Crystal	Space group	Method	Remark	Mixing energy relative to Mn3Ge and Cu3Ge in the P63/mmc structure [meV/atom]
MnCu2Ge	Cmcm, orthorhombic	DFT-LDA	doubtful: it includes the strain energy of another functional's geometry	1.805